DFT results

## Pd3(AsO4)2 (P-1), at 300 K
r²SCAN results
phonon thermal conductivity along the a axis: 12 W/m·K
phonon thermal conductivity along b: 6.1 W/m·K
lattice thermal conductivity along the c axis: 8.6 W/m·K

## In<sub>2</sub>PdSr (Cmcm)
r²SCAN results
In rms displacement from equilibrium along a, ⟨u_a²⟩^(1/2), at 298 K: 0.098 angstrom
b-axis RMS displacement of In at 298 K: 0.120 angstrom
rms displacement of In along c at 298 K: 0.093 angstrom

## Mo<sub>4</sub>GaTe<sub>4</sub>Se<sub>4</sub> (F-43m)
r²SCAN and PBEsol+U results
frequency of the strongest IR mode: 240 cm^-1
infrared intensity I<sub>IR</sub> of the strongest IR-active phonon: 96.8 km/mol
sum of infrared (IR) band intensities: 226 km/mol
wavenumber of the highest-lying longitudinal polar phonon: 323 cm^-1

## ordered SbTe<sub>0.5</sub>S<sub>2.5</sub> (Cmcm), negative charge carriers (e⁻)
HSE06 + spin-orbit coupling results
maximum power factor divided by relaxation time at room temperature: 18 ×10¹⁰ W/(m K² s)
maximum power factor divided by relaxation time at 600 K: 42 ×10¹⁰ W/(m K² s)
maximum power factor divided by relaxation time at 900 K: 67 ×10¹⁰ W/(m K² s)

## CsCl-type barium telluride, p-type transport
HSE06 + spin-orbit coupling results
maximum PF/τ at room temperature with a Seebeck coefficient of at least 100 μV/K in magnitude: 13 ×10¹⁰ W/(m K² s)

## SiPN3 (P21), electrons
HSE06 + spin-orbit coupling results
Seebeck coefficient S at T = 900 K and doping concentration 1e+18 cm⁻³: -740 μV K⁻¹
Seebeck coefficient S at T = 900 K and doping concentration 1e+19 cm⁻³: -542 μV K⁻¹
Seebeck coefficient S at T = 900 K and doping concentration 1e+20 cm⁻³: -346 μV K⁻¹
Seebeck coefficient S at T = 900 K and doping concentration 1e+21 cm⁻³: -171 μV K⁻¹

## SnYb<sub>2</sub> (P6<sub>3</sub>/mmc)
r²SCAN results
average phonon frequency of the Yb atoms: 74 cm^-1
average phonon frequency of the Sn atoms: 102 cm^-1

## BiCuOS (bismuth copper oxysulfide) (P4/nmm)
r²SCAN results
root-mean-square displacement of Bi along one axis at 298 K: 0.094 angstrom
root-mean-square displacement of Cu along one axis at 298 K: 0.142 angstrom
root-mean-square displacement of O along one axis at 298 K: 0.087 angstrom
root-mean-square displacement of S along one axis at 298 K: 0.100 angstrom